First-principles data

Within r2SCAN+D3(BJ)-ATM, As substituting for S (site 3 of 3) in MgCdSSe (space group P3m1) (1 in 9) is found to have a M_tot per cell of 1 μB and a highest spin moment of any atom of 0.378 μB.
Within DFT-PBEsol, Y2VO5 (space group C2/c) is found to have an enthalpy of formation of -3.17 eV/atom.
Within DFT-PBEsol, tetragonal MnRu2Ta3 (space group P4/mmm) is found to have an average volume per atom of 15.0 A^3/atom.
Within PET-OMAD-S (machine-learned potential), orthorhombic Pb4S5Se2Sn4Te (space group Immm) is found to have an arithmetic mean of the Voigt and Reuss shear moduli of 24.13 GPa, a Hill Young's modulus EH of 62.74 GPa, a highest Γ-point phonon frequency of the simulation cell of 215.8 1/cm, an isotropic Poisson ratio (VRH) of 0.300, a speed of sound (longitudinal, polycrystalline) of 3.504 km/s and a polycrystalline shear wave velocity of 1.874 km/s.